Calculated properties

[r2SCAN+rVV10] ThP2S6 (P42/m): elastic constant (C11) = 37.7 GPa, elastic constant (C12) = 4.2 GPa, elastic constant (C13) = 19.0 GPa, elastic constant (C33) = 80.0 GPa, elastic constant (C44) = 14.7 GPa, elastic constant (C66) = 3.6 GPa
[r2SCAN] Ga2YSi (P4/mmm): field gradient Vzz (Si) = 5.61 ×10²¹ V/m², field gradient's asymmetry (Si) = 0.00
[r2SCAN+rVV10] PtCuCl6 (C2/m): net moment = 0.00 μB/atom
[r2SCAN] ZnY3N (Pm-3m): bulk modulus = 87 GPa